DFT-PBEsol run on C14 Laves phase ScTc2 (P63/mmc) finished: phonon-limited resistivity along the most conductive direction at 300 K = 67.78 μΩ·cm, ratio of the largest to the smallest principal resistivity = 1.19, electron-phonon resistivity at 77 K in the Ziman approximation = 12.31 μΩ·cm, phonon-limited TCR at 300 K = 0.36 % per K, Drude scattering time τ at 300 K = 3.5 fs, plasma frequency (PBEsol) = 4.27 eV
HSE06, of the electrons alone, at long wavelengths run on Ba2ZnF6 (Fm-3m) finished: linear birefringence = 0.000, optical index n = 1.550